Computed values

Compound  Symmetry  Functional  Computed onset–gap separation (E_onset − E_gap) [eV]  Optical absorption edge at 10 μm⁻¹ (direct transitions only) [eV]  589 nm absorption coefficient due to k-conserving transitions [per μm]  Maximum theoretical PV efficiency for a 0.5-micrometer-thick absorber (direct absorption only) [%]
BaPbMnS₃  Cmcm  r²SCAN+rVV10 shifted to the HSE06 gap  0.09  3.26  0.00  12.6
CsK₂OsO₄  I-4m2  r²SCAN shifted to the HSE06 gap  0.94  4.51  0.21  4.4
La₁₂Mn₃Al₄Se₂₈  P1  r²SCAN+rVV10 shifted to the HSE06 gap  0.07  2.91  4.2  19.7
SrLaCu₂AmO₆  I4mm  r²SCAN shifted to the HSE06 gap  0.19  2.76  0.00  12.0
MgIn2Te4  I-4  r²SCAN+rVV10 shifted to the HSE06 gap  0.04  2.64  1.7  20.8
NaNb₃Cl₈  R-3m  r²SCAN shifted to the HSE06 gap  0.02  1.88  20  27.0
CoO2  C2/m  r²SCAN+U+rVV10 shifted to the HSE06 gap  0.63  2.89  0.00  5.6
CuPdCl₆  C2/m  r²SCAN+rVV10 shifted to the HSE06 gap  0.59  2.00  20  18.8
K₄OIBr  I4mm  r²SCAN+rVV10 shifted to the HSE06 gap  0.43  5.59  0.00  9.1
CsNaTlSb  R3m  r²SCAN shifted to the HSE06 gap + spin-orbit coupling  0.17  1.36  33  23.3
Ba₅Bi₃F  I4/mcm  r²SCAN shifted to the HSE06 gap + spin-orbit coupling  0.12  1.23  32  16.5
Ca₂Cr₃O₈  P-1  r²SCAN+U shifted to the HSE06 gap  0.00  2.42  0.00  20.0